First-principles data

Crystal; Case; Theory; Average distance from each atom to its closest neighbor [angstrom]; ⟨d_NN⟩ (As site, 4-fold coordination) [angstrom]
quartz-type aluminium arsenate; on the lattice of AlPO4; PBE; 1.721; 1.713